Formula	System	Functional	Remark	Result
a-HfO2 with an OH site density of 6.7 sites/nm²	reaction FC6H4NH2* → FC6H4NH2 at a full inhibitor layer of FC6H4NH2 (bound by FC6H4NH2 + OH* → C6H5NF* + H2O; 3.3 per nm²), 1.19 nm² cell	transition-state theory on r²SCAN+rVV10	this method missed its lab check on layers' densities and losses; one patch of a glass that a learned potential made	Arrhenius activation energy for desorption of the gaseous product at 250 °C 1.18 eV; log10(A_des / s⁻¹) for the gaseous product at 250 °C 18.1; log10[k_des(product) (s⁻¹)] at 250 °C 6.7
dried amorphous SiO2, with strained, exposed Si and 1.4 free OH per nm²	reaction O-H* + Hf(NEtMe)4 → O-Hf(NEtMe)3* + HNEtMe (Hf(NEtMe)4 = tetrakis(ethylmethylamido)hafnium), 1.45 nm² cell, gas at 10 Pa	transition-state theory on optB88-vdW//r²SCAN+rVV10	r2SCAN+rVV10 missed its lab check on sticking probabilities; no saddle was found; one patch of a glass that a learned potential made; the path is probably at a poor site; the slab has a lower form	log10 of the net rate per site in s⁻¹ at 150 °C, for this reaction in the absence of competing ones 1.6; log10 of the net rate per site in s⁻¹ at 250 °C, for this reaction in the absence of competing ones 3.9; log10 of the net rate per site in s⁻¹ at 350 °C, for this reaction in the absence of competing ones 4.0
NH-terminated TiN(111) (a full NH monolayer on the sites of the next N layer)	reaction N-H* + MoOCl4 → N-MoCl4(OH)*, 0.93 nm² cell	optB88-vdW//r²SCAN+rVV10	r2SCAN+rVV10 missed its lab check on barriers	apparent barrier (transition state vs. separated reactants) -1.09 eV
bare Cu(111)	reaction 2 PC6H6O3* → PC6H6O2* + PC6H5O3* + HO* at a full inhibitor layer of phenylphosphonic acid (bound by PhPO3H2 → PC6H6O3* + ½ H2; 4.7 per nm²), 1.48 nm² cell	optB88-vdW//r²SCAN+rVV10	r2SCAN+rVV10 missed its lab check on layers' densities and losses; other bonds change too; the products may lie far above their lowest places	reaction energy excluding product desorption 2.23 eV
pristine W(110)	reaction C11H26NSi* → C8H17* + C3H9NSi* at a full inhibitor layer of (dimethylamino)dimethyl(octyl)silane (bound by SiMe2(nOct)(NMe2) → SiC11H26N* + CH3*; 1.3 per nm²), 1.48 nm² cell	r²SCAN+rVV10	this method missed its lab check on layers' densities and losses; an unconfirmed saddle; the saddle may be that of another motion	energy barrier 0.61 eV
pristine Ru(0001)	reaction Ru(tmm)(CO)3 → Ru(tmm)(CO)2* + CO* (Ru(tmm)(CO)3 = tricarbonyl(trimethylenemethane)ruthenium) at a full inhibitor layer of acetone (bound by acetone → C3H5O* + ½ H2; 4.4 per nm²), less one molecule per cell,, 1.57 nm² cell	optB88-vdW//r²SCAN+rVV10	not checked against measurements; a lower path may exist; from a constrained structure, not a true saddle; the inhibitors move aside, over an unknown barrier; the top may be a constrained point on the way into the layer	apparent barrier (transition state vs. separated reactants) -0.14 eV; shift of the transition-state energy by the inhibitor, inhibited less uninhibited surface, each at its best site 3.01 eV